Simulation summary

Compound & Case & Method & Remark & Harmonic vibrational frequency of the band's lowest mode [cm^-1] & Harmonic wave number of the uppermost mode in the band [cm^-1] \\
\hline
Q³ α-cristobalite SiO$_2$(101) surface (4.9 SiOH nm⁻²) & band of the antisymmetric C-H stretch of CH3 bonded to N (the lower in wavenumber of 2 such; 5 modes per cell) at the reacting site after the step O-SiMe3* + ZrCp(NMe2)3 → O-Zr(C5H5)(NMe2)2* + SiMe3(NMe2) (earlier: SiMe3(NMe2) binds at O-H and loses NMe2 as HNMe2), cell covering 1.6 square nanometres & r2SCAN+rVV10 & such values missed their lab check in r2SCAN+rVV10; the product may have lower forms & 2990 & 3024 \\